According to DFT-r2SCAN, the (101) surface of Zn$_{2}$MoO$_{4}$(TeO$_{3}$) in P2$_{1}$ (top layer Zn, then O, from the bulk band edges) has an E$_{vac}$ − E$_{VBM}$ of 7.33 eV.

According to DFT-r2SCAN, the (110) Sr$_{2}$Hf$_{3}$O$_{8}$ surface in C2/m (top layer O, then O and Sr, from the bulk band edges) has a conduction band minimum below the vacuum level of 1.29 eV.

According to DFT-HSE06, the (100) Ag$_{3}$FeF$_{8}$ surface in P1 (top layer F, then 3 F, from the bulk band edges) has a conduction band minimum below the vacuum level of 8.76 eV.

According to r2SCAN+rVV10 with HSE06 band edges, a Te interstitial (Te$_{i}$) in HgZnTe$_{2}$ in P-4m2 (in the growth limit that most favours this defect) has a formation energy ΔE$_{f}$ with the Fermi level at the center of the bandgap of 1.85 eV.

At the DFT-HSE06 level, Si migration by the interstitial mechanism in CaF2 in Fm-3m (fluorite-type, charge 0) shows an E$_{mig}$ for 3D diffusion of 0.43 eV.

At the DFT-r2SCAN level, the (100) δ-Ti$_{3}$Hg surface in Pm-3m (top layer 2 Ti, then TiHg) shows a workfunction of 3.84 eV.

At the DFT-HSE06 level, a complex of H at an interstitial site and B substituting for Ge (H$_{i}$–B$_{Ge}$) in zincblende SiGe in F-43m (ordered alloy structure) shows an association energy (B$_{Ge}$ (q = -1) + H$_{i}$ (q = +1) -> (B$_{Ge}$-H$_{i}$) (q = 0), positive if bound) of 0.79 eV and an association energy (B$_{Ge}$ (q = -1) + H$_{i}$ (q = -1) -> (B$_{Ge}$-H$_{i}$) (q = -2), positive if bound) of -0.13 eV.

At the DD-RSH-CAM level, O substituting for Te (O$_{Te}$) in rocksalt BaTe in Fm-3m shows an ε(2+/0) − E$_{v}$ of 0.57 eV and an E$_{c}$ − ε(2+/0) of 2.19 eV.

According to r2SCAN+rVV10 with HSE06 band edges, Sb substituting for Te (Sb$_{Te}$) in Bi$_{2}$Te$_{3}$ in C2/m (most favourable growth environment for this defect, position 4i, (x, y, z) = (0.43, 0, 0.14)) has a defect formation energy at the valence band maximum (q = +1) of 0.44 eV and a defect formation energy at the valence band maximum (q = 0) of 0.97 eV.

At the r2SCAN+rVV10 level, GdHBrCl in P-3m1 shows a first-neighbor distance r(Gd–H) of 2.21 Å, a first-neighbor distance r(Gd–Cl) of 2.81 Å and a first-neighbor distance r(H–Br) of 2.93 Å.

According to DFT-r2SCAN, the (101) surface of Cu2HgSnS4 in I-42m (ending in S over Cu) has a workfunction of 6.12 eV.

At the r2SCAN+rVV10 with HSE06 band edges level, a C-site vacancy (V$_{C}$) in C$_{14}$H$_{8}$Cu$_{2}$N$_{6}$O in C2/c (crystallographic site 8f, atomic coordinates (0.05, 0.29, 0.44)) (remark: further charges may be stable) shows an acceptor ionization energy (0/1-) of 0.52 eV and an E$_{c}$ − ε(0/1-) of 1.33 eV.

According to DFT-r2SCAN, the (10-11) C14 ReBe$_{2}$ surface (top layer a half-occupied layer of Re, then 2 Be) has a workfunction of 4.64 eV.

According to DFT-HSE06, the (110) surface of Cs3TbF6 in Fm-3m (ending in 2 F over Cs3TbF2, from the bulk band edges) (remark: 4f levels left out) has an E$_{vac}$ − E$_{VBM}$ of 8.29 eV.

At the r2SCAN with HSE06 band edges level, interstitial F in RbNa2TmF6 in R3 (remark: 4f levels left out) shows an ε(1+/0) − E$_{v}$ of 0.48 eV, a donor ionization energy (1+/0) of 8.05 eV, an acceptor ionization energy (0/1-) of 2.31 eV and an E$_{c}$ − ε(0/1-) of 6.22 eV.

At the r2SCAN+rVV10 level, the (001) CuGa$_{3}$As$_{2}$Te$_{2}$ surface in P-4m2 (top layer a half-occupied layer of Cu, then Te) shows a direction-averaged surface stress (tensile positive) of -0.3 N/m.

At the r2SCAN with HSE06 band edges level, O vacancy in ZnV2O6 in Pbcn (site 8d at 0.08 0.12 0.6, in the growth that favours it most) (remark: further charges may be stable) shows a defect formation energy at the valence band maximum (q = +2) of -3.41 eV and a defect formation energy at the valence band maximum (q = +1) of -0.73 eV.

According to DFT-r2SCAN, electron self-trapping in LiTaO$_{2}$ in P6$_{3}$/mmc (remark: no self-trapped carrier was found) has an E$_{ST}$ of 0.00 eV.

According to r2SCAN+rVV10, a random mixed crystal of Cd$_{0.5}$Mg$_{0.5}$GeAs$_{2}$ in I-42d has an avg. NN spacing (Cd–As) of 2.64 Å and an avg. NN spacing (Mg–As) of 2.60 Å.

According to DFT-r2SCAN, the (011) Hf$_{2}$AlSi$_{2}$ surface in Immm (top layer a half-occupied layer of Al, then HfSi) has an E$_{surf}$ of 1.52 J m-2.

At the r2SCAN+rVV10 level, KVOBr$_{4}$ in C2 shows a monolayer thickness t (top to bottom atomic plane) of 3.44 Å, a basal spacing of the crystal of 6.04 Å and a shortest interlayer contact distance d$_{min}$ of 3.69 Å.

According to DFT-r2SCAN, a neutral Au-site vacancy (V$_{Au}$) in B19 TiAu in Pmma (Au-rich chemical potentials) has a ΔE$_{f}$ without atomic relaxation of 2.49 eV and a total magnetic moment change ΔM of 0.0 μ_B.

According to DFT-HSE06, the monoclinic Cu2MgSiTe3S(110) surface in Cm (outermost layer half a plane of Mg, subsurface Te, from the bulk band edges) has an E$_{vac}$ − E$_{VBM}$ of 5.79 eV.

According to r2SCAN+U, the (110) wolframite-type MnMoO$_{4}$ surface in P2/c (top layer 2 O, then MnMo) has an E$_{surf}$ of 0.68 J m-2.

At the r2SCAN+U level, the (10-1) CaNiH$_{3}$BP$_{2}$O$_{10}$ surface in C2/c (top layer O (out of 3 O), then PO, H, 2 O (out of 3 O) and O, from the bulk band edges) shows a conduction band minimum below the vacuum level of 4.57 eV.

According to DFT-HSE06, the (0001) BaIn$_{2}$P$_{2}$ surface in P6$_{3}$/mmc (top layer In, then P, from the bulk band edges) has an E$_{vac}$ − E$_{VBM}$ of 4.50 eV.

According to DFT-r2SCAN, the (100) surface of Sr3Pd3Zn in Cmcm (ending in Sr3Pd3Zn over Sr3Pd3Zn) has a direction-averaged surface stress (tensile positive) of 0.9 N/m.

At the r2SCAN with HSE06 band edges level, N substituting for O (N$_{O}$) in Ga$_{4}$SiO$_{8}$ in C2/m (most favourable growth environment for this defect, position 4i, (x, y, z) = (0.35, 0, 0.54)) shows a defect formation energy at the valence band maximum (q = 0) of 2.74 eV and a defect formation energy at the valence band maximum (q = -1) of 4.43 eV.

According to r2SCAN+rVV10 with HSE06 band edges, a Hg-site vacancy (V$_{Hg}$) in Hg$_{2}$GeSiAs$_{4}$ in I-4 (2c position, (x, y, z) = (0, 0.5, 0.25), growth chemical potentials minimizing the defect's E$_{form}$) has a defect formation energy at the valence band maximum (q = 0) of 0.95 eV and a defect formation energy at the valence band maximum (q = -1) of 0.99 eV.

According to r2SCAN+rVV10, AgAu$_{2}$GeS$_{4}$ in I222 has an energy per unit area required to peel a layer from the bulk of 24.4 meV/Å^2, an exfoliation energy E$_{exf}$ of 120 meV atom⁻¹, a single-layer work function Φ of 6.05 eV, a M$_{tot}$ (monolayer) of 0.94 μB per formula unit and a monolayer thickness t (top to bottom atomic plane) of 2.76 Å.

According to r2SCAN with HSE06 band edges, S vacancy in Sc2Se2S in C2/m (remark: further charges may be stable) has an ε(2+/1+) − E$_{v}$ of 1.48 eV, an E$_{c}$ − ε(2+/1+) of 0.05 eV, an ε(1+/0) − E$_{v}$ of 1.52 eV and a donor ionization energy (1+/0) of 0.01 eV.

According to DFT-HSE06, Br substituting for Se (Br$_{Se}$) in CsAsSe$_{2}$ in Pbca (8c site (0.14, 0.03, 0.42)) has an ε(1+/0) − E$_{v}$ of 0.91 eV, a donor ionization energy (1+/0) of 1.09 eV, an acceptor ionization energy (0/1-) of 1.31 eV and an E$_{c}$ − ε(0/1-) of 0.69 eV.